Compound; Space group; Method; Formation energy per atom [eV per atom]
TlKSe3; Cmc2_1, #36; r²SCAN+rVV10; -0.62
URb2Sb2Se6; C2/m, #12; r²SCAN+rVV10; -1.00
Ni2CdTl3F9; P-3m1, #164; r²SCAN+U; -2.21
Pt4Y3Ba8O18; Pm-3m, #221; DFT (r2SCAN); -2.54
Pt8Sr3Ge; R3m, #160; DFT (r2SCAN); -0.75
Mg2In2Ga15; R-3m; DFT (r2SCAN); 0.07
La2Pd9Al; Cmmm; DFT (r2SCAN); -0.75
Sc2HfGa9; P4/mmm; DFT (r2SCAN); -0.47
Co2Zn; Cmcm; DFT (r2SCAN); 0.05
HgNpVI6; P312; r²SCAN+U+rVV10; -0.81
Ta2CuAu; Pmm2; DFT (r2SCAN); -0.03
Co12SrB6; R-3m, #166; DFT (r2SCAN); -0.17